First-principles data

| crystal | symmetry | system | method | remark | result |
|---|---|---|---|---|---|
| a-InGaZnO4 (cooling rate 3 K/ps) | - | Zn atom (with a share of the trapped electrons; neighbours O at 2.06 and 2.08 Å; nearest metal Zn at 2.53 Å; 1.34 Å from the defect) at an O vacancy with one H 3.4 Å away (charge -1; as H on metal; the missing O was bonded to 2 Ga and 2 Zn; the metals nearest to the vacant site are Zn at 1.3 Å, Zn at 1.6 Å, Ga at 2.3 Å, In at 2.8 Å and Ga at 3.2 Å) | LAK ΔSCF on r²SCAN geometries | not checked against measurements; a learned potential made the glass; it may ionize in a larger cell; metals trap two of the electrons, and in HSE06 such forms are almost never as stable as charge +1; without the cell's charged background, about 0.2 eV higher per unit of positive charge | core-level Zn 2p binding-energy shift (relative to its element's mean in the defect-free film) 0.00 eV |
| In-Ga-Zn oxide (amorphous, 1:1:4 metal atomic ratio) | - | Zn atom (neighbours O at 1.90 and 1.92 Å; H at 1.60 Å; nearest metal Zn at 2.98 Å; 1.6 Å from the defect) at an O vacancy with one H 3.0 Å away (charge -1; as H on metal; the missing O was bonded to 1 In and 2 Zn; the metals nearest to the vacant site are In at 1.5 Å, Zn at 1.7 Å, Zn at 2.6 Å, Ga at 3.1 Å and Zn at 3.1 Å) | HSE06 ΔSCF on r²SCAN geometries | not checked against measurements; a learned potential made the glass; metals trap two of the electrons, and in HSE06 such forms are almost never as stable as charge +1; without the cell's charged background, about 0.2 eV higher per unit of positive charge | core-level Zn 2p binding-energy shift (relative to its element's mean in the defect-free film) 0.37 eV |
| amorphous indium zinc oxide with an atomic In:Zn ratio of 1:2 | - | Zn atom (neighbours O at 1.95, 1.98 and 1.99 Å; H at 1.67 Å; nearest metal Zn at 3.00 Å; 1.67 Å from the defect) at an O vacancy holding one H (charge +1; as H on metal; the missing O was bonded to 1 In and 3 Zn; nearest metals Zn at 1.9 Å, Zn at 2.0 Å, In at 2.3 Å, Zn at 2.6 Å and Zn at 3.4 Å) | LAK ΔSCF on r²SCAN geometries | not checked against measurements; a learned potential made the glass; without the cell's charged background, about 0.2 eV higher per unit of positive charge | core-level Zn 2p binding-energy shift (relative to its element's mean in the defect-free film) 0.25 eV |
| amorphous Al2O3 on amorphous In3GaZn2O8 | - | Zn atom (bonded to 4 O at 1.90 to 2.02 Å; 3.4 Å from the defect's centre; 1.9 Å into the amorphous In3GaZn2O8 from the interface) at an O vacancy with added 2 H (charge +4; 2.3 Å into the amorphous In3GaZn2O8 from the interface) in a stack | PBEsol ΔSCF on HSE06 geometries | atoms' shifts narrowly missed their lab check; one small model of the interface; includes a wider rearrangement of the stack; an unsure alignment; the passivant doesn't stay bonded at the defect; the defect has rebonded away from its first site | core-level Zn 2p binding-energy shift (relative to the same atom without the defect) 0.10 eV; initial-state part of the Zn 2p shift (relative to the same atom without the defect) 0.19 eV; final-state (screening) part of the Zn 2p shift (relative to the same atom without the defect) -0.09 eV |
| cubic zinc monosulfide | - | Zn-site Au, charge -1, atom: Zn with 4 S at 2.28 to 2.35 Å, 3.8 Å from the defect | PBEsol ΔSCF on r²SCAN geometries | such values missed their lab check, which had only other elements | core-level Zn 2p binding-energy shift (relative to the perfect crystal) -0.47 eV |
| zinc-blende ZnSe | F-43m | vacancy of Se, charge 0, atom: Zn with 3 Se at 2.52 to 2.60 Å and 2 Zn at 2.92 to 2.93 Å, 1.9 Å from the defect | r²SCAN ΔSCF | such values missed their lab check, which had only other elements | core-level Zn 2p binding-energy shift (relative to the perfect crystal) 0.02 eV; initial-state part of the Zn 2p shift (relative to the perfect crystal) 0.14 eV; final-state (screening) part of the Zn 2p shift (relative to the perfect crystal) -0.12 eV |
| amorphous Al2O3 film on amorphous InGa3Zn2O8 | - | Zn atom (bonded to 4 O at 1.89 to 2.10 Å; 1.3 Å from the defect's centre; 2.1 Å into the amorphous InGa3Zn2O8 from the interface) at a Ga vacancy with added H (charge -2; 1.6 Å into the amorphous InGa3Zn2O8 from the interface) in a stack | PBEsol ΔSCF on HSE06 geometries | atoms' shifts narrowly missed their lab check; one small model of the interface; includes a wider rearrangement of the stack; atoms move off their sites | core-level Zn 2p binding-energy shift (relative to the same atom without the defect) -1.28 eV; initial-state part of the Zn 2p shift (relative to the same atom without the defect) -1.36 eV; final-state (screening) part of the Zn 2p shift (relative to the same atom without the defect) 0.08 eV |
| amorphous In-Zn oxide (In:Zn = 1:5) | - | Zn atom (neighbours O at 1.94, 1.97 and 2.01 Å; H at 1.63 Å; nearest metal Zn at 2.86 Å; 1.63 Å from the defect) at an O vacancy holding two H (charge 0; as two H on metals; the missing O was bonded to 2 In and 2 Zn; nearest metals Zn at 2.1 Å, Zn at 2.1 Å, In at 2.2 Å, In at 2.8 Å and Zn at 3.2 Å) | HSE06 ΔSCF on r²SCAN geometries | not checked against measurements; a learned potential made the glass | core-level Zn 2p binding-energy shift (relative to its element's mean in the defect-free film) 0.00 eV |
| In-Ga-Zn oxide (amorphous, 2:1:3 metal atomic ratio) | - | Zn atom (neighbours O at 2.01, 2.01 and 2.08 Å; H at 1.73 Å; nearest metal Zn at 3.05 Å; 1.73 Å from the defect) at an O vacancy holding one H (charge +1; as H on metal; the missing O was bonded to 2 In and 2 Zn; nearest metals Zn at 2.0 Å, In at 2.3 Å, In at 2.3 Å, Zn at 3.0 Å and Zn at 3.1 Å) | LAK ΔSCF on r²SCAN geometries | not checked against measurements; a learned potential made the glass; without the cell's charged background, about 0.2 eV higher per unit of positive charge | core-level Zn 2p binding-energy shift (relative to its element's mean in the defect-free film) 0.60 eV |
| In-Ga-Zn oxide (amorphous, 3:1:1 metal atomic ratio) | - | Zn atom (neighbours O at 1.92, 1.98, 2.01 and 2.02 Å; nearest metal Zn at 2.85 Å), pristine, quenched model 5 | LAK ΔSCF on r²SCAN geometries | not checked against measurements; a learned potential made the glass | core-level Zn 2p binding-energy shift (relative to its element's mean in the defect-free film) 0.10 eV |
| amorphous Ga-Zn oxide (Ga:Zn = 1:1) | - | Zn atom (neighbours O at 1.91, 1.94 and 2.03 Å; H at 1.64 Å; nearest metal Zn at 2.99 Å; 1.64 Å from the defect) at an O vacancy with one H 4.0 Å away (charge -1; as H on metal; the missing O was bonded to 2 Ga and 2 Zn; the metals nearest to the vacant site are Ga at 1.3 Å, Zn at 1.8 Å, Zn at 2.1 Å, Zn at 3.2 Å and Zn at 3.4 Å) | r²SCAN ΔSCF | not checked against measurements; a learned potential made the glass; metals trap two of the electrons; without the cell's charged background, about 0.2 eV higher per unit of positive charge | core-level Zn 2p binding-energy shift (relative to its element's mean in the defect-free film) -0.48 eV |
| amorphous gallium zinc oxide with an atomic Ga:Zn ratio of 1:2 | - | Zn atom (neighbours O at 1.92, 2.01 and 2.02 Å; H at 1.74 Å; nearest metal Zn at 2.60 Å; 1.74 Å from the defect) at an O vacancy holding one H (charge -1; as H on metal; the missing O was bonded to 1 Ga and 3 Zn; nearest metals Zn at 1.3 Å, Ga at 1.7 Å, Zn at 2.0 Å, Zn at 2.1 Å and Zn at 3.2 Å) | LAK ΔSCF on r²SCAN geometries | not checked against measurements; a learned potential made the glass; it may ionize in a larger cell; metals trap two of the electrons, and in HSE06 such forms are almost never as stable as charge +1; without the cell's charged background, about 0.2 eV higher per unit of positive charge | core-level Zn 2p binding-energy shift (relative to its element's mean in the defect-free film) -0.21 eV |